Calculated properties

[TASK] missing O atom near the interface of amorphous Al₂O₃ with amorphous InGaZn₄O₇, 0.2 Å into the amorphous InGaZn4O7 from interface 2, at a site bonded to 1 Al + 1 In + 1 Zn (remark: one site in one model; the glass itself may hold the carrier; a lower structure may be missing; the same calculation in HSE06 missed its lab check): (+2/0) charge transition level above the VBM of amorphous InGaZn₄O₇ = 1.84 eV
[TASK] missing O atom near the interface of amorphous HfO₂ with amorphous InGaZn₄O₇, 5.5 Å into the amorphous InGaZn4O7 from interface 1, at a site bonded to 1 In + 3 Zn (remark: one site in one model; a metastable level in HSE06; the glass itself may hold the carrier; a nearby site is lower; a lower state of another sort isn't counted; not converged with the cell's size; a lower structure may be missing; the same calculation in HSE06 missed its lab check): (+2/+1) charge transition level above the VBM of amorphous InGaZn₄O₇ = 2.00 eV